Simulation summary

A manganese-for-silicon substitution in ordered Si₀.₅Ge₀.₅ (space group P6̄m2) (site fraction 1/18) was studied in HSEsol, where its total spin moment per cell equals 3 μB and its maximum site-projected spin moment equals 3.805 μB. A copper-for-magnesium substitution in MgO (site fraction 1/16) was studied in WC, where its total spin moment per cell equals 1 μB and its maximum site-projected spin moment equals 0.582 μB. A neutral sulfur-site vacancy (site 3 of 4) in ordered Ti₀.₅Zr₀.₅S₂ (space group P3m1) (24 atoms/cell) was studied in PBE+D3(BJ) (remark: doubtful: the moment doesn't fit the electron count, so bands are partly filled on this k-mesh), where its total spin moment per cell equals 1.768 μB and its maximum site-projected spin moment equals 0.479 μB. A germanium-for-arsenic substitution (site 1 of 2) in ordered AlP₀.₆As₀.₄ (space group R3m) (site fraction 1/8) was studied in DFT (PBEsol) (remark: doubtful: the moment doesn't fit the electron count, so bands are partly filled on this k-mesh), where its total spin moment per cell equals 0.556 μB and its maximum site-projected spin moment equals 0.124 μB.